At the r2SCAN on HSE06 geometries level, a complex of N substituting for O and Ca substituting for Y in cubic yttrium oxide in No. 206 (charge -1, spin 1/2, on the Y site with 6 O at a mean 2.28 Å, about C1 symmetry, nucleus: Y with 5 O at 2.25 to 2.37 Å and 1 N at 2.30 Å, 2.3 Å from the atom with the most spin) (remark: the isotropic part lacks core polarization) shows a ⁸⁹Y isotropic hyperfine coupling constant of 8.47 MHz and an axial component b of the ⁸⁹Y hyperfine tensor (where A∥ = a + 2b) of -0.41 MHz.

At the r2SCAN molecular dynamics level, the recoil ejection of O from the surface of TiN(100) in which 1.4 N per nm² have been replaced by O, from an initially bare slab (individual trajectory of oxygen recoiling perpendicularly outward from 0.14 Å below the slab's highest atom, initial kinetic energy 8.929 eV, 5 O–Ti bonds to the surface, 0 K, 0.71 nm² cell) shows a restoring force F acting on the recoiling O atom at 55.32 fs of 0.51 eV/Å and a restoring force F acting on the recoiling O atom at 71.9 fs of 0.13 eV/Å.

At the DFT-r2SCAN level, aluminum substituted on a Si site at the CSL interface between C54-type TiSi2(001) and bcc Ta(110) (interface of 6:15 surface cells with one solute atom in each 1.18 nm², lattices rotated 10.7° relative to each other, Ta strain components 1.6% and 0.2%, shortest cell edge a and longest c) (remark: not checked against measurements; an idealized interface, with no sites tried inside the Ta; the conductor would break within itself first) shows a ΔE_FS of a substitutional solute, bulk TiSi2 site to TiSi2 fracture surface (negative if bound) of -0.69 eV.

At the DFT-PBEsol level, the band of the umbrella of CH3 bonded to C (2 modes per cell) at the reacting site after the step O-H* + AlEt3 → O-AlEt2* + C2H6 on OH-covered monoclinic HfO2(-111) (2.3 terminal OH nm⁻², 2.3 bridging OH nm⁻²) (1.3 nm² supercell) (remark: not checked against measurements; the product may have lower forms) shows an I_IR per cell (E ⊥ surface) of 0.1 km/mol.

At the harmonic transition-state theory on r2SCAN+rVV10//rev-vdW-DF2 level, H2(ads) → 2 H(ads) on the Ru(10-15) surface with a preadsorbed dmbd coverage of 1.8 nm⁻² (1.69 nm² cell, dmbd: 2,3-dimethylbutadiene) (remark: the same calculation in rev-vdW-DF2 missed its lab check on clean surfaces' barriers; no saddle was found on the path) shows a log10 of the reverse rate constant in s⁻¹ at 300 °C, per site at unit coverages of 6.1 and a base-10 logarithm of the reaction probability per incident gas molecule at 300 °C, if not blocked by the layer of 0.0.

At the DFT-r2SCAN level, an O atom (of a hydroxyl; neighbours Ga at 1.88 Å (which has 4 O), Ga at 1.93 Å (5 O); H at 0.979 Å; 0.98 Å from the defect) at an O vacancy holding two H (charge +2; as one H on metal and a hydroxyl; the missing O was bonded to 3 Ga; nearest metals Ga at 1.9 Å, Ga at 2.3 Å, Ga at 2.5 Å, Ga at 2.7 Å and Ga at 2.9 Å) in amorphous Ga2O3 (remark: such values missed their lab check; a learned potential made the glass) shows a nuclear quadrupole coupling constant C_Q of ¹⁷O of 6.57 MHz and a η_Q of 0.55.

At the PBE0-D3(BJ)/SMD//B3LYP-D4 level, the cleavage of the Si–Br bond by water, assisted by HF, in the SiH(SiH3)2–Br cluster model of halogen-etched silicon in aqueous solution (3 added explicit waters, c(etchant) = 1 mol/L, along the associative path) (remark: this method missed its lab check; counts from a minimum that may not be reached; rough, as its top isn't a saddle) shows a ΔG‡ at 25 °C (maximum rise in G from the reactants or any prior on- or off-path minimum) of 34.7 kJ mol⁻¹.

At the r2SCAN+rVV10 level, monoclinic (P21/c) ZrO2 with Na on 6.25% of the cation sites and compensating vacancies on 4.69% of the O sites (stress-free, one quasi-random Zr30Na2O61 cell) (remark: not checked against measurements) shows a Hill average of the bulk modulus, K_H of 184 GPa and a shear modulus (Voigt–Reuss–Hill average) of 82 GPa.